Computed values

Calculations on tetrakis(dimethylamido)hafnium adsorbed on a full inhibitor layer of (dimethylamino)dimethyl(3,3,3-trifluoropropyl)silane (bound by SiMe2(C2H4CF3)(NMe2) → SiC6H13NF3* + CH3*; 1.3 per nm²), less one molecule per cell, on bare W(110) (1.48 nm² cell) with transition-state theory on rev-vdW-DF2//r2SCAN+rVV10 (remark: not checked against measurements; with estimated vibrations) yield an Arrhenius desorption activation energy of the intact molecule at 250 °C of 2.50 eV, a log10 of the rate constant for non-dissociative desorption in s⁻¹ at 150 °C of -6.1, a log10 of the rate constant for non-dissociative desorption in s⁻¹ at 250 °C of -0.4 and a log10 of the rate constant for non-dissociative desorption in s⁻¹ at 350 °C of 3.5.
Calculations on the reaction C4H7O2* + H2O → nPrCOOH + OH* at a full inhibitor layer of butanoic acid (bound by nPrCOOH + OH* → C4H7O2* + H2O; 5.0 per nm²) on amorphous HfO2 with 6.7 OH per 100 Å² of surface (supercell area 1.19 nm², p_gas = 10 Pa) with transition-state theory on r2SCAN+rVV10 (remark: this method missed its lab check on layers' densities and losses; one patch of a glass that a learned potential made; the products lie above the transition state; the saddle covers only an earlier part of the step; the saddle may be that of another motion; the top comes before the co-reactant splits; with estimated vibrations) yield a log10 of the prefactor of the reaction from the adsorbed state in s⁻¹ at 250 °C of 15.4 and a lg of the reactive collision probability at the surface at 250 °C of -9.6.
Calculations on the reaction MoO2Cl2 → MoO2Cl* + Cl* at a full inhibitor layer of butanethiol (bound by BuSH → C4H9S* + ½ H2; 7.0 per nm²) on clean rhodium (111) surface (supercell area 0.99 nm², p_gas = 10 Pa) with transition-state theory on optB88-vdW//r2SCAN+rVV10 (remark: not checked against measurements; an inhibitor lifts off the surface, over an unknown barrier; an unconfirmed saddle; includes a rearrangement of the surface; its electronic state is in doubt; r2SCAN+rVV10's magnetism here may be an artefact; the inhibitors move aside, over an unknown barrier; with estimated vibrations) yield a kB T² d ln k/dT for the reaction from the adsorbed state at 400 °C of 1.45 eV, a log10[k(400 °C)/s⁻¹] for the adsorbed precursor state reacting of 1.8 and a base-10 logarithm of the per-site forward rate in s⁻¹ at 400 °C, assuming no reverse reaction of -7.3.
With transition-state theory on optB88-vdW//r2SCAN+rVV10, we obtain for the reaction F* + HfCp(NMe2)3 → NMe2* + Hf(C5H5)F(NMe2)2 (HfCp(NMe2)3 = (cyclopentadienyl)tris(dimethylamido)hafnium) on TiN(111) surface with 1 ML of F at the lattice positions of the next N layer (supercell area 0.93 nm², p_gas = 10 Pa) (remark: not checked against measurements) an Ea for desorption of the gaseous product (Arrhenius, 250 °C) of 0.79 eV and a log10 of the desorption rate constant of the gaseous product in s⁻¹ at 250 °C of 10.9.
With transition-state theory on r2SCAN+rVV10, we obtain for the reaction [C4H9S]* + MoF6 → F* + [C4H9S]MoF5* at a full inhibitor layer of butanethiol (bound by BuSH → C4H9S* + ½ H2; 5.9 per nm²) on clean molybdenum (110) surface (supercell area 1.54 nm², p_gas = 10 Pa) (remark: not checked against measurements; each molecule is taken to wait as the bound ion; from a constrained structure, not a true saddle; the adsorbed precursor is ionized, so this holds only at about one per cell; the top may be a constrained point on the way into the layer; with estimated vibrations) a log10 of the prefactor of the reaction from the adsorbed state in s⁻¹ at 400 °C of 12.2 and a log10[k(400 °C)/s⁻¹] for the adsorbed precursor state reacting of -0.5.
With r2SCAN+rVV10, we obtain for the reaction Hf(MeCp)2Me(OMe) → C14H19HfO* + H* (by C-H scission; Hf(MeCp)2Me(OMe) = methoxo(methyl)bis(methylcyclopentadienyl)hafnium) on H-terminated Ru(0001) with one H atom in every fcc hollow (1.01 nm² supercell) (remark: this method missed its lab check on barriers) an apparent activation energy relative to the separated reactants of 0.70 eV.
With r2SCAN+rVV10, we obtain for the reaction O-H* + HfCp(NMe2)3 → O-Hf(C5H5)(NMe2)2* + HNMe2 (HfCp(NMe2)3 = (cyclopentadienyl)tris(dimethylamido)hafnium) at a full inhibitor layer of CF3COOH (bound by CF3COOH + OH* → C2O2F3* + H2O; 3.4 per nm²), less one molecule per cell, on amorphous SiO2 with 4.1 OH per nm² (1.45 nm² cell) (remark: one patch of a glass that a learned potential made; the slab has a lower form) a TS bond length of the reacting H–N pair of 1.33 angstrom, a TS bond length of the reacting Hf–O pair of 3.72 angstrom, a TS bond length of the reacting O–H pair of 1.18 angstrom and a TS bond length of the reacting Hf–N pair of 2.19 angstrom.
Calculations on an inhibitor layer of isopropanol (bound by iPrOH → C3H7O* + ½ H2) on bare Cu(111) (1.48 nm² cell) with r2SCAN+rVV10 (remark: this method missed its lab check on layers' densities and losses) yield an areal density at saturation (limit: no sites left, or further molecules bound more than 0.5 eV less strongly than the first) of 3.4 molecules per nm².
With HSE06-D3(BJ)//r2SCAN+rVV10, we obtain for the reaction Ru(dmbd)(CO)3 → Ru(dmbd)(CO)2* + CO (Ru(dmbd)(CO)3 = tricarbonyl(2,3-dimethylbutadiene)ruthenium) on amorphous Al2O3 with a surface F density of 7.2 nm⁻² (1.11 nm² supercell) (remark: not checked against measurements; one patch of a glass that a learned potential made; the slab has a lower form) a ΔE_rxn (separated reactants → adsorbed products) of 0.19 eV, a net reaction energy with reactants and products at infinite separation of 0.38 eV and a byproduct desorption energy, E_des of 0.19 eV.
Calculations on the reaction Cl* + MoF6 → F* + MoF5Cl on β-Si3N4(0001) with 6.0 Cl and 6.0 NH per nm² (1.50 nm² cell) with r2SCAN+rVV10 yield a Bader atomic charge of the Si atom taking part in the reaction, at the transition state of 3.15 e, a Bader atomic charge of the Cl atom taking part in the reaction, at the transition state of -0.55 e, a Bader atomic charge of the Mo atom taking part in the reaction, at the transition state of 3.11 e and a Bader atomic charge of the F atom taking part in the reaction, at the transition state of -0.77 e.
Calculations on the initial uptake of bis(ethylcyclopentadienyl)ruthenium with no inhibitor on Ru(0001) (bare) vs. GaN(0001) (top Ga sites: 3/4 OH, 1/4 H2O) (p_precursor = 10 Pa) with transition-state theory on rev-vdW-DF2//r2SCAN+rVV10 (no better than guessing on published processes) (remark: this method missed its lab check on sticking probabilities; first steps on ideal surfaces, not a film's selectivity; the slab has a lower form; this approach missed its lab check on selectivity; uptake on GaN may be too low; uptake on Ru(0001) may be too high) yield a lg of the substrate-to-substrate uptake rate ratio, Ru(0001) divided by GaN, T = 150 °C of 27.6, a lg of the substrate-to-substrate uptake rate ratio, Ru(0001) divided by GaN, T = 250 °C of 23.4 and a lg of the substrate-to-substrate uptake rate ratio, Ru(0001) divided by GaN, T = 350 °C of 20.5.
With transition-state theory on rev-vdW-DF2//r2SCAN+rVV10, we obtain for the reaction Hf(NMe2)4 → C8H23HfN4* + H* (by C-H scission, on the surface's metal atoms; Hf(NMe2)4 = tetrakis(dimethylamido)hafnium) at a full inhibitor layer of aniline (bound by aniline → C6H6N* + ½ H2; 3.9 per nm²) on uncovered cubic TaN(100) in a distorted form (supercell area 1.54 nm², p_gas = 10 Pa) (remark: not checked against measurements; a product has no bond to the surface, and might desorb; from a constrained structure, not a true saddle; its electronic state is in doubt; the ideal slab's distortion is peculiar to this cell; with estimated vibrations) a log10 of the net turnover frequency in s⁻¹ at 150 °C, neglecting competing reactions of -32.4, a log10 of the net turnover frequency in s⁻¹ at 250 °C, neglecting competing reactions of -27.9 and a log10 of the net turnover frequency in s⁻¹ at 350 °C, neglecting competing reactions of -24.8.